Simulation summary

Cu2Ga2SeS3 (space group C2)
functional: r2SCAN
remark: signs depend on the cell's orientation
Pockels coefficient (r43): -1.97 pm/V
Pockels coefficient (r32): -1.94 pm/V
Pockels coefficient (r63): -1.54 pm/V
Pockels coefficient (r52): -1.50 pm/V
Pockels coefficient (r41): -1.43 pm/V
Pockels coefficient (r12): 1.41 pm/V

orthorhombic Mg2InVN4 (space group Pmn21, no. 31)
functional: r2SCAN
remark: signs depend on the cell's orientation
Pockels coefficient (r51): -1.41 pm/V
Pockels coefficient (r23): -1.12 pm/V
Pockels coefficient (r13): -1.11 pm/V
Pockels coefficient (r33): 1.10 pm/V
Pockels coefficient (r42): -1.03 pm/V

monoclinic MgZnTe2 (space group Cm, no. 8)
functional: r2SCAN and r2SCAN+rVV10
remark: signs depend on the cell's orientation
Pockels coefficient (r13): 1.87 pm/V
Pockels coefficient (r51): 1.73 pm/V
Pockels coefficient (r21): -1.34 pm/V
Pockels coefficient (r11): 1.24 pm/V
Pockels coefficient (r62): -1.21 pm/V
Pockels coefficient (r33): -0.94 pm/V

chalcopyrite CuBS2
functional: r2SCAN
remark: signs depend on the cell's orientation
Pockels coefficient (r41): -0.76 pm/V
Pockels coefficient (r63): -0.34 pm/V

tetragonal MnAlSi (space group I4mm, no. 107)
functional: r2SCAN
remark: signs depend on the cell's orientation
Pockels coefficient (r33): -1.28 pm/V
Pockels coefficient (r51): 0.18 pm/V
Pockels coefficient (r13): 0.04 pm/V

ZnGaAlSe4 (space group I-4)
functional: r2SCAN
remark: signs depend on the cell's orientation
Pockels coefficient (r63): -2.35 pm/V
Pockels coefficient (r41): -2.27 pm/V
Pockels coefficient (r13): -0.02 pm/V
Pockels coefficient (r51): 0.01 pm/V

gamma-TeO2 (space group P212121, no. 19)
functional: r2SCAN
remark: signs depend on the cell's orientation
Pockels coefficient (r41): 1.56 pm/V
Pockels coefficient (r52): 0.97 pm/V
Pockels coefficient (r63): 0.80 pm/V

monoclinic MnP4 (space group Cc, no. 9)
functional: r2SCAN
remark: signs depend on the cell's orientation
Pockels coefficient (r21): -0.20 pm/V
Pockels coefficient (r62): -0.20 pm/V
Pockels coefficient (r13): -0.13 pm/V
Pockels coefficient (r51): -0.02 pm/V

orthorhombic KNaSnF6 (space group Pna21, no. 33)
functional: r2SCAN
remark: signs depend on the cell's orientation
Pockels coefficient (r51): -0.32 pm/V
Pockels coefficient (r13): 0.24 pm/V
Pockels coefficient (r23): 0.21 pm/V
Pockels coefficient (r42): 0.21 pm/V
Pockels coefficient (r33): 0.21 pm/V

triclinic ZnIn2Te3S (space group P1, no. 1)
functional: r2SCAN and r2SCAN+rVV10
remark: signs depend on the cell's orientation
Pockels coefficient (r21): -0.39 pm/V
Pockels coefficient (r43): -0.33 pm/V
Pockels coefficient (r62): -0.33 pm/V
Pockels coefficient (r42): -0.30 pm/V
Pockels coefficient (r12): 0.04 pm/V
Pockels coefficient (r61): 0.00 pm/V

Ge3Si13 (space group P1)
functional: r2SCAN
remark: signs depend on the cell's orientation
Pockels coefficient (r42): 0.00 pm/V
Pockels coefficient (r63): 0.00 pm/V
Pockels coefficient (r23): 0.00 pm/V
Pockels coefficient (r32): 0.00 pm/V
Pockels coefficient (r52): 0.00 pm/V
Pockels coefficient (r41): 0.00 pm/V

monoclinic TaO(PO4) (space group Cc, no. 9)
functional: r2SCAN
remark: signs depend on the cell's orientation
Pockels coefficient (r23): 10.5 pm/V
Pockels coefficient (r21): 5.86 pm/V
Pockels coefficient (r42): 0.61 pm/V
Pockels coefficient (r62): 0.28 pm/V

GaAl2(PO4)3 (space group C2)
functional: r2SCAN
remark: signs depend on the cell's orientation
Pockels coefficient (r32): 0.28 pm/V
Pockels coefficient (r43): 0.18 pm/V

triclinic InPSe3S (space group P1, no. 1)
functional: r2SCAN and r2SCAN+rVV10
remark: signs depend on the cell's orientation
Pockels coefficient (r42): 4.03 pm/V
Pockels coefficient (r11): 1.94 pm/V
Pockels coefficient (r53): 1.72 pm/V
Pockels coefficient (r31): 1.59 pm/V
Pockels coefficient (r22): 1.21 pm/V
Pockels coefficient (r12): -0.97 pm/V

monoclinic Cu3TaTeSe2S (space group Cm, no. 8)
functional: r2SCAN
remark: signs depend on the cell's orientation
Pockels coefficient (r13): 0.89 pm/V
Pockels coefficient (r51): 0.89 pm/V
Pockels coefficient (r21): -0.80 pm/V
Pockels coefficient (r23): -0.74 pm/V
Pockels coefficient (r42): -0.61 pm/V
Pockels coefficient (r62): -0.56 pm/V

monoclinic BaSO3 (space group Pm, no. 6)
functional: r2SCAN
remark: signs depend on the cell's orientation
Pockels coefficient (r51): 0.30 pm/V
Pockels coefficient (r23): 0.22 pm/V
Pockels coefficient (r42): 0.14 pm/V
Pockels coefficient (r33): 0.12 pm/V

cubic HoHO (space group F-43m, no. 216)
functional: r2SCAN
remark: signs depend on the cell's orientation
Pockels coefficient (r41): -2.68 pm/V

chalcopyrite AgAlS2 (space group I-42d)
functional: r2SCAN
remark: signs depend on the cell's orientation
Pockels coefficient (r41): -1.66 pm/V
Pockels coefficient (r63): -1.63 pm/V

monoclinic BaZnB2O5 (space group C2, no. 5)
functional: r2SCAN
remark: signs depend on the cell's orientation
Pockels coefficient (r52): 2.01 pm/V
Pockels coefficient (r41): 1.95 pm/V
Pockels coefficient (r63): 1.50 pm/V
Pockels coefficient (r12): -1.10 pm/V
Pockels coefficient (r22): 1.10 pm/V
Pockels coefficient (r61): -0.96 pm/V

ZnInGaSe2S2 (space group P1)
functional: r2SCAN
remark: signs depend on the cell's orientation
Pockels coefficient (r41): -3.51 pm/V
Pockels coefficient (r52): -3.49 pm/V
Pockels coefficient (r63): -3.14 pm/V
Pockels coefficient (r43): -0.50 pm/V
Pockels coefficient (r11): -0.44 pm/V
Pockels coefficient (r53): -0.42 pm/V

triclinic Ag2CuAsO4 (space group P1, no. 1)
functional: r2SCAN
remark: signs depend on the cell's orientation
Pockels coefficient (r32): 1.71 pm/V
Pockels coefficient (r43): -1.69 pm/V
Pockels coefficient (r51): 1.43 pm/V
Pockels coefficient (r41): -1.40 pm/V
Pockels coefficient (r12): 0.42 pm/V
Pockels coefficient (r13): 0.18 pm/V

HP3-SiS2
functional: r2SCAN
remark: signs depend on the cell's orientation
Pockels coefficient (r41): -2.44 pm/V
Pockels coefficient (r63): -2.38 pm/V

monoclinic GaAlS3 (space group Cc, no. 9)
functional: r2SCAN
remark: signs depend on the cell's orientation
Pockels coefficient (r33): -1.49 pm/V
Pockels coefficient (r13): 1.39 pm/V
Pockels coefficient (r42): 1.19 pm/V
Pockels coefficient (r23): 1.08 pm/V
Pockels coefficient (r51): 0.94 pm/V
Pockels coefficient (r11): 0.65 pm/V

monoclinic CdZnTe2 (space group Cm, no. 8)
functional: r2SCAN and r2SCAN+rVV10
remark: signs depend on the cell's orientation
Pockels coefficient (r51): 3.28 pm/V
Pockels coefficient (r13): 3.08 pm/V
Pockels coefficient (r11): 2.09 pm/V
Pockels coefficient (r21): -2.06 pm/V
Pockels coefficient (r33): -2.05 pm/V
Pockels coefficient (r62): -1.91 pm/V

In4Sn3O12 (space group P1)
functional: r2SCAN
remark: signs depend on the cell's orientation
Pockels coefficient (r33): -0.51 pm/V
Pockels coefficient (r11): -0.39 pm/V
Pockels coefficient (r53): 0.36 pm/V
Pockels coefficient (r13): -0.20 pm/V
Pockels coefficient (r31): 0.16 pm/V
Pockels coefficient (r51): -0.13 pm/V

tetragonal Ag2BeGeO4 (space group I-4, no. 82)
functional: r2SCAN
remark: signs depend on the cell's orientation
Pockels coefficient (r63): 4.92 pm/V
Pockels coefficient (r41): 3.33 pm/V
Pockels coefficient (r13): -1.92 pm/V
Pockels coefficient (r51): -1.06 pm/V

tetragonal CuZn2AlSe4 (space group I-42m, no. 121)
functional: r2SCAN
remark: signs depend on the cell's orientation
Pockels coefficient (r41): 1.76 pm/V
Pockels coefficient (r63): 1.47 pm/V

orthorhombic La3InS6 (space group Cmc21, no. 36)
functional: r2SCAN and r2SCAN+rVV10
remark: signs depend on the cell's orientation
Pockels coefficient (r33): 2.35 pm/V
Pockels coefficient (r13): -1.40 pm/V
Pockels coefficient (r23): -1.23 pm/V
Pockels coefficient (r51): -1.20 pm/V
Pockels coefficient (r42): -1.10 pm/V

InAlSb2 (space group I-42d)
functional: r2SCAN and r2SCAN+rVV10
remark: signs depend on the cell's orientation
Pockels coefficient (r63): -3.54 pm/V
Pockels coefficient (r41): -3.30 pm/V

ximengite (BiPO4)
functional: r2SCAN
remark: signs depend on the cell's orientation
Pockels coefficient (r11): -7.13 pm/V
Pockels coefficient (r41): -0.07 pm/V

hexagonal NaPO3NH3 (space group P63, no. 173)
functional: r2SCAN
remark: signs depend on the cell's orientation
Pockels coefficient (r51): 1.83 pm/V
Pockels coefficient (r13): 1.38 pm/V
Pockels coefficient (r33): 1.01 pm/V
Pockels coefficient (r41): -0.01 pm/V

monoclinic Mg3Si4O10(O2) (space group Cc, no. 9)
functional: r2SCAN and r2SCAN+rVV10
remark: signs depend on the cell's orientation
Pockels coefficient (r33): 0.02 pm/V
Pockels coefficient (r62): -0.01 pm/V
Pockels coefficient (r13): 0.01 pm/V
Pockels coefficient (r23): 0.00 pm/V
Pockels coefficient (r42): 0.00 pm/V
Pockels coefficient (r51): 0.00 pm/V